Task: estimate the DFT-HSE06 result for V_O–N complex near the a-HfO$_{2}$/a-InGa$_{3}$Zn$_{2}$O$_{8}$ interface (2.0 Å into the a-HfO$_{2}$ from interface 1) (remark: one site in one model; the defect moves or rebonds away from this site; includes a wider rearrangement of the stack; this method missed its lab check).
Answer: transition level above valence band of amorphous InGa3Zn2O8 (+5/+4) 1.96 eV

Task: estimate the r²SCAN+rVV10 result for perovskite-phase SrZrO$_{3}$ with Ta occupying 1 of the Zr sites and N occupying 1 of the O sites in 8 formula units (lowest-energy configuration found, zero stress, space group P1, pseudocubic axes with a ≤ b ≤ c) (remark: not checked against measurements; the cell is polar, so this may be a frozen ferroelectric's response; includes local shifts around the defects).
Answer: ionic polarization from formal charges 3.8 μC/cm²

Task: estimate the RPBE on r²SCAN geometries result for a tantalum interstitial (Ta$_{\mathrm{i}}$) in diniobium nitride (P$\bar{3}$1m) (remark: not checked against measurements; a lower, disordered structure isn't counted; it pushes an atom of Nb off its site).
Answer: solution energy (against bulk Ta) 7.67 eV

Q: What does DFT-HSE06 give for a chromium interstitial (Cr$_{\mathrm{i}}$) in alpha-calcium fluoride (minimum-energy geometry along the jump path) (remark: depends on the cell's size; not checked against measurements)?
A: The relaxation volume (charge +1, Fermi level at the valence band top) is 14.0 Å³ and the relaxation volume (charge +1, Fermi level at the conduction band bottom) is 26.2 Å³.

Q: What does optB88-vdW//rev-vdW-DF2 give for the TaBr$_{5}$* → TaBr$_{4}$* + Br* elementary reaction on Si-terminated TaSi$_{2}$ ((10$\bar{1}$2) facet) with an Br precoverage of 6.5 per nm² (simulation cell of 1.53 nm² in the surface plane) (remark: the same calculation in rev-vdW-DF2 missed its lab check on clean surfaces' barriers; only an estimate, as no saddle converged)?
A: The activation barrier from the adsorbed reactant is 1.46 eV and the energy of the transition state relative to the gas-phase reactant is 0.78 eV.

Q: What does DFT-HSE06 give for an indium–tellurium defect pair (InSi–TeSi) in silicon-I (charge 0, spin 1/2, about C3v symmetry, nucleus: Te with 3 Si at 2.60 to 2.61 Å and 1 In at 2.85 Å, part of the defect, 2.6 Å from the atom with the most spin) (remark: the cell is far too small for this state)?
A: The net spin on the atom (in its Voronoi cell) is 0.025 electrons, the net s spin on the atom (in its PAW sphere) is 0.030 electrons, the net p spin on the atom (in its PAW sphere) is -0.010 electrons and the net d spin on the atom (in its PAW sphere) is 0.003 electrons.

Q: What does rev-vdW-DF2 give for the reaction Al(CH3)2Cl* → Al(CH3)2* + Cl* on Al-terminated Al3Ti(110) precovered with 3.6 CH3CH(CH3)O per nm² (1.4 nm² cell) (remark: this method missed its lab check on clean surfaces' barriers; the saddle has no imaginary mode on a rigid slab; the layer rearranges into a higher form than its reference, and a lower one may exist; any barrier to entering the layer is left out)?
A: The energy of the transition state relative to the gas-phase reactant is -0.44 eV.

Task: estimate the ωB97M-V/SMD//B3LYP-D4 result for In–Sb bond cleavage in In(OH)$_{2}$(H$_{2}$O)-SbH$_{2}$ (a cluster model of InSb) by HBr in aqueous solution (route starting with metal binding of the new group, in 1 M pre-associated etchant with 3 extra explicit solvent waters) (remark: this method missed its lab check; the vibrations don't confirm a saddle; includes the metal's uptake of water; the metal may hold too few waters).
Answer: Gibbs energy of the first transition state relative to the separated reactants (In-Br forms, 25 °C) -44.6 kJ/mol

Task: estimate the r²SCAN+rVV10 result for Ba,Mo co-doped antipolar orthorhombic Pbca HfO$_{2}$ with 3.12% Ba and 3.12% Mo on the cation sites (cell and ions relaxed to zero stress, single Hf$_{30}$BaMoO$_{64}$ SQS cell) (remark: not checked against measurements).
Answer: calculated band gap (counting any defect levels) 1.64 eV

Q: What does LAK on r²SCAN geometries give for an O atom (bonded to 1 In and 2 Ga at 1.81 to 2.12 Å) in amorphous indium gallium zinc oxide with an atomic ratio of In:Ga:Zn = 2:3:1 (no defects, quench #4) (remark: such values missed their lab check; a learned potential made the glass)?
A: The quadrupole coupling C_Q of ¹⁷O is 4.39 MHz.

Q: What does r²SCAN with semicore states give for an In atom (bonded to 5 O at 2.09 to 2.22 Å) in amorphous In-Zn oxide (In:Zn = 5:1) (defect-free, quenched sample 3) (remark: such values missed their lab check, which had only other elements; a learned potential made the glass)?
A: The quadrupole coupling C_Q of ¹¹⁵In is 269 MHz.

Task: estimate the r²SCAN with half a core hole result for an O atom (neighbours Zn at 1.98 Å (which has 4 O), Zn at 1.98 Å (4 O), In at 2.18 Å (6 O), In at 2.18 Å (6 O)) in amorphous In-Zn-O with In:Zn = 1:5 (pristine structure from quench run 3, 1 eV line broadening, absolute energy scale set by the measured peak of ZnO) (remark: such values missed their lab check; a learned potential made the glass).
Answer: onset of the O K-edge absorption (where the cross-section reaches 0.25 Mb) 531.86 eV, centroid of the O K-edge absorption (over 528 to 548 eV) 538.69 eV, peak energy of the O K-edge absorption (1st of 3 peaks) 533.8 eV, peak energy of the O K-edge absorption (2nd of 3 peaks) 537.1 eV and peak energy of the O K-edge absorption (3rd of 3 peaks) 539.3 eV